Simulation summary

## HgPbS (P3m1)
DFT-LDA results
calculated band gap: 0.0 eV